DFT results

Crystal  Case  Method  Remark  Result
low-density non-crystalline InGaZnO4 (mass density 4.75 g/cm³)  In atom (neighbours O at 2.10, 2.14, 2.15, 2.20, 2.24 and 2.42 Å; nearest metal In at 3.15 Å; 2.69 Å from the defect) at interstitial H (charge +1; as a hydroxyl; nearest metals In at 2.6 Å, In at 2.7 Å, Zn at 3.0 Å, Zn at 3.6 Å and Zn at 3.8 Å)  r²SCAN ΔSCF  not checked against measurements; a learned potential made the glass; without the cell's charged background, about 0.2 eV higher per unit of positive charge  In 3d chemical shift in binding energy, referenced to the average of all In sites in the defect-free film 0.34 eV
non-crystalline In–Ga–Zn oxide with [In]:[Ga]:[Zn] = 10:1:1  In atom (with a share of the trapped electrons; neighbours O at 2.08, 2.16, 2.30 and 2.34 Å; nearest metal Ga at 3.25 Å; 1.74 Å from the defect) at an O vacancy (charge 0; the missing O was bonded to 4 In; nearest metals In at 1.7 Å, In at 2.3 Å, In at 2.6 Å, In at 2.7 Å and Ga at 3.4 Å)  HSE06 ΔSCF on r²SCAN geometries  not checked against measurements; a learned potential made the glass; it may ionize in a larger cell  In 3d chemical shift in binding energy, referenced to the average of all In sites in the defect-free film -0.90 eV
bixbyite indium oxide  oxygen–gallium complex (O(i)–Ga(In)), charge 0, on the In site with 6 O at 2.13 to 2.23 Å, atom: In with 7 O at 2.15 to 2.27 Å, 2.3 Å from the defect  HSE06 ΔSCF on r²SCAN geometries  such values missed their lab check, which had only other elements  ΔEB(In 3d) relative to the same site in the perfect lattice 0.01 eV; In 3d BE shift referenced to the mean over In sites in the pristine host 0.03 eV
pseudomorphic In0.5Ga0.5As on InP(001)  In atom (bonded to 4 As at 2.62 Å; 8.1 Å into the In0.5Ga0.5As from the interface) in a stack  HSE06 ΔSCF  atoms' shifts narrowly missed their lab check; one small model of the interface; the alloy is an ordered stand-in  In 3d chemical shift from the average binding energy in the bulk-like region of the In0.5Ga0.5As -0.01 eV